First-principles data

DD-PBE0 run on interstitial H in amorphous In-Hf-Zn oxide (In:Hf:Zn = 3:1:2), 145-atom sample no. 1, Fermi level at the conduction band minimum, against ½H2 (remark: a learned potential made the glass; the activation energy is too high, to judge by measurements on In-Ga-Zn oxides) finished: ΔEf(min) + ΔEm(long-range) for charge state +1 = 0.69 eV
HISS run on interstitial H in amorphous In-Sn-Zn oxide (In:Sn:Zn = 1:1:1), 150-atom sample no. 4, Fermi level at the conduction band minimum, against ½H2 (remark: a learned potential made the glass; the activation energy is too high, to judge by measurements on In-Ga-Zn oxides) finished: ΔEf(min) + ΔEm(long-range) for charge state +1 = 0.22 eV
HSE06 (relaxed in HSE06) run on interstitial H in amorphous InGaZnO4 of low density (5.53 g/cm³), 168-atom sample no. 4, Fermi level at the conduction band minimum, against ½H2 (remark: a learned potential made the glass; the activation energy is too high, to judge by measurements; corrected for the glass's own relaxation) finished: ΔEf(min) + ΔEm(long-range) for charge state +1 = 0.39 eV